Calculated properties

Compound & System & Functional & Remark & Result \\
\hline
clean TiN(100) surface & reaction Ru(tmm)(CO)3 → Ru(tmm)(CO)2* + CO* (Ru(tmm)(CO)3 = tricarbonyl(trimethylenemethane)ruthenium) at a full inhibitor layer of 1-octanethiol (bound by OctSH → C8H17S* + ½ H2; 5.6 per nm²), 1.78 nm² cell, gas at 10 Pa & transition-state theory on rev-vdW-DF2//r2SCAN+rVV10 & not checked against measurements; from a constrained structure, not a true saddle; the final products' energy is unknown; with estimated vibrations & log₁₀ of the net reaction rate per surface site (s⁻¹) at 150 °C, side reactions ignored -82.0; log₁₀ of the net reaction rate per surface site (s⁻¹) at 250 °C, side reactions ignored -66.8; log₁₀ of the net reaction rate per surface site (s⁻¹) at 350 °C, side reactions ignored -56.4 \\
OH-terminated amorphous HfO2 (6.7 OH nm⁻²) & reaction C5H10F3OSi* + H* → C5H11F3OSi at a full inhibitor layer of (dimethylamino)dimethyl(3,3,3-trifluoropropyl)silane (bound by SiMe2(C2H4CF3)(NMe2) + H* → SiC5H10F3* + C2H7N; 1.7 per nm²), 1.19 nm² cell & r2SCAN+rVV10 & one patch of a glass that a learned potential made & transition-state Bader charge of the reacting Hf atom 2.70 e; transition-state Bader charge of the reacting H atom 0.66 e \\
bare W(110) & dicarbonyl(methylcyclopentadienyl)(nitrosyl)molybdenum adsorbed on a full inhibitor layer of aniline (bound by aniline → C6H6N* + ½ H2; 2.7 per nm²), 1.48 nm² cell & rev-vdW-DF2//r2SCAN+rVV10 & not checked against measurements & adsorption energy for molecular (undissociated) adsorption, negative if favorable -0.75 eV \\
Ru (0001), bare & tricarbonyl(trimethylenemethane)ruthenium adsorbed on a full inhibitor layer of (3-aminopropyl)triethoxysilane (bound by APTES → SiC9H22NO3* + ½ H2; 1.3 per nm²), 1.57 nm² cell & transition-state theory on r2SCAN+rVV10 & not checked against measurements; it binds more strongly between the inhibitors; with estimated vibrations & Arrhenius E_des for intact molecular desorption at 250 °C 0.50 eV; log10 of the frequency factor for molecular desorption in s⁻¹ at 250 °C 17.6; log10 k_des (k_des in s⁻¹) for desorption of the intact molecule at 150 °C 11.6; log10 k_des (k_des in s⁻¹) for desorption of the intact molecule at 250 °C 12.7 \\